Simulation summary

When the reaction [C4H9S]* + Ru(EtCp)(NC4H4) → EtCp* + [C4H9S]Ru(NC4H4) (Ru(EtCp)(NC4H4) = (ethylcyclopentadienyl)(pyrrolyl)ruthenium) at a full inhibitor layer of butanethiol (bound by BuSH → C4H9S* + ½ H2; 6.1 per nm²), less one molecule per cell, on bare Cu(111) (1.48 nm² cell, gas at 10 Pa) is calculated with transition-state theory on optB88-vdW//r2SCAN+rVV10 (remark: not checked against measurements; an inhibitor lifts off the surface, over an unknown barrier; an unconfirmed saddle; includes a rearrangement of the surface; the top may be a constrained point on the way into the layer; with estimated vibrations), the Arrhenius activation energy of the reaction from the adsorbed state (250 °C) is 2.35 eV, the log10 of the rate constant of the reaction from the adsorbed state in s⁻¹ (250 °C) is -9.0 and the log10 of the reaction probability per collision (250 °C) is -25.3. We ran transition-state theory on r2SCAN+rVV10 on the reaction O-H* + Ru(tmm)(CO)3 → O-Ru(CO)3(tmm·H)* (Ru(tmm)(CO)3 = tricarbonyl(trimethylenemethane)ruthenium) at a full inhibitor layer of (tert-butyl)(dimethylamino)dimethylsilane (bound by SiMe2(tBu)(NMe2) + H* → SiC6H15* + C2H7N; 0.7 per nm²) on methyl-terminated amorphous SiO2 with residual OH (2.8 Si-CH3 and 1.4 OH per nm²), a model of SiOCH (1.45 nm² slab cell, gas phase at 10 Pa) (remark: not checked against measurements; one patch of a glass that a learned potential made; the slab may have a lower form; with estimated vibrations) and found that its Arrhenius activation energy of the reaction from the adsorbed state (250 °C) is 1.76 eV, its log10 of the prefactor of the reaction from the adsorbed state in s⁻¹ (250 °C) is 13.1, its log10 of the rate constant of the reaction from the adsorbed state in s⁻¹ (250 °C) is -3.9, its log10 of the reverse rate constant in s⁻¹ (250 °C) is 4.7 and its log10 of the forward rate per site in s⁻¹, ignoring the reverse reaction (250 °C) is -12.8. We ran transition-state theory on rev-vdW-DF2//r2SCAN+rVV10 on the reaction Co(C5H5)(CO)* + H2 → Co(C5H5)(CO)(H2) (which leaves the surface, with the co-reactant's H-H bond parted) on amorphous Si3N4 with 4.3 NH2 and 4.3 NH per nm², carrying the product of CoCp(CO)2 → Co(C5H5)(CO)* + CO (1.16 nm² cell, gas at 10 Pa) (remark: not checked against measurements; a lower path may exist; a spin crossing wasn't calculated; a structure isn't fully relaxed; its edge-sharing tetrahedra may be unusually reactive; its electronic state is in doubt; one patch of a glass that a learned potential made; the precursor's own reaction is doubtful; the slab has a lower form) and found that its Arrhenius activation energy of the reaction from the adsorbed state (250 °C) is 1.11 eV, its log10 of the rate constant of the reaction from the adsorbed state in s⁻¹ (250 °C) is 2.1, its log10 of the reverse rate constant in s⁻¹ (250 °C) is 2.9 and its log10 of the reaction probability per collision (250 °C) is -11.3. When the reaction Cu(dmap)2 → Cu(dmap)* + dmap* (Cu(dmap)2 = bis(1-dimethylamino-2-propoxo)copper) at a full inhibitor layer of aniline (bound by aniline → C6H6N* + ½ H2; 4.5 per nm²) on clean (100) surface of TiN (1.78 nm² slab cell, gas phase at 10 Pa) is calculated with transition-state theory on optB88-vdW//r2SCAN+rVV10 (remark: not checked against measurements; a surface atom is drawn up, over an unknown barrier; from a constrained structure, not a true saddle; its electronic state is in doubt; with estimated vibrations), the Arrhenius activation energy of the reaction from the adsorbed state (250 °C) is 4.65 eV and the log10 of the rate constant of the reaction from the adsorbed state in s⁻¹ (250 °C) is -32.4. When the reaction SiH3Cl → SiH3* + Cl* on amorphous HfO2 surface bearing 6.7 OH groups per nm² (1.19 nm² slab cell, gas phase at 10 Pa) is calculated with transition-state theory on r2SCAN+rVV10 (remark: this method missed its lab check on sticking probabilities; a lower path may exist; an adduct forms first, over the path's highest saddle; one patch of a glass that a learned potential made), the Arrhenius activation energy of the reaction from the adsorbed state (250 °C) is 0.01 eV, the log10 of the prefactor of the reaction from the adsorbed state in s⁻¹ (250 °C) is 12.4, the log10 of the rate constant of the reaction from the adsorbed state in s⁻¹ (250 °C) is 12.3 and the log10 of the forward rate per site in s⁻¹, ignoring the reverse reaction (250 °C) is 3.5. When the reaction [C4H9S]* + WCl5 → Cl* + [C4H9S]WCl4 at a full inhibitor layer of butanethiol (bound by BuSH → C4H9S* + ½ H2; 6.1 per nm²) on bare W(110) (1.48 nm² cell, gas at 10 Pa) is calculated with transition-state theory on r2SCAN+rVV10 (remark: not checked against measurements; a higher saddle may lie on the way; an inhibitor lifts off the surface, over an unknown barrier; from a constrained structure, not a true saddle; includes a rearrangement of the surface; the adsorbed precursor is ionized, so this holds only at about one per cell; the top may be a constrained point on the way into the layer; with estimated vibrations), the Arrhenius activation energy of the reaction from the adsorbed state (400 °C) is 2.57 eV, the log10 of the prefactor of the reaction from the adsorbed state in s⁻¹ (400 °C) is 12.6 and the log10 of the rate constant of the reaction from the adsorbed state in s⁻¹ (400 °C) is -6.6. We ran transition-state theory on rev-vdW-DF2//r2SCAN+rVV10 on the reaction Ru(tmm)(CO)3 → Ru(tmm)(CO)2* + CO* (Ru(tmm)(CO)3 = tricarbonyl(trimethylenemethane)ruthenium) at a full inhibitor layer of 1-octanethiol (bound by OctSH → C8H17S* + ½ H2; 5.7 per nm²) on bare Ru(0001) surface (1.57 nm² slab cell, gas phase at 10 Pa) (remark: not checked against measurements; a higher saddle may lie on the way; an unconfirmed saddle; the inhibitors move aside, over an unknown barrier; with estimated vibrations) and found that its Arrhenius activation energy of the reaction from the adsorbed state (250 °C) is 2.63 eV, its log10 of the rate constant of the reaction from the adsorbed state in s⁻¹ (250 °C) is -12.9, its log10 of the reverse rate constant in s⁻¹ (250 °C) is 9.1 and its log10 of the forward rate per site in s⁻¹, ignoring the reverse reaction (250 °C) is -24.9. We ran transition-state theory on rev-vdW-DF2//r2SCAN+rVV10 on the reaction Ru(tmm)(CO)3 → C7H5O3Ru* + H* (by C-H scission, and then H2O leaves to the gas; Ru(tmm)(CO)3 = tricarbonyl(trimethylenemethane)ruthenium) at a full inhibitor layer of aniline (bound by aniline + OH* → C6H6N* + H2O; 3.6 per nm²), less one molecule per cell, on wz-CoO(0001) with 5.7 bridging OH nm⁻², as a model of the native oxide on cobalt (1.40 nm² slab cell, gas phase at 10 Pa) (remark: not checked against measurements; an unconfirmed saddle; this method nearly closes the oxide's gap; with estimated vibrations) and found that its Arrhenius activation energy of the reaction from the adsorbed state (250 °C) is 1.06 eV, its log10 of the rate constant of the reaction from the adsorbed state in s⁻¹ (250 °C) is 1.7 and its log10 of the reaction probability per collision (250 °C) is -11.6.